r2SCAN gives YMnZn (space group P6$_{3}$/mmc) a ρ of 5.54 g/cm3, an energy of cohesion of 3.15 eV/atom and a DOS at E$_{F}$ of 0.536 per eV per atom.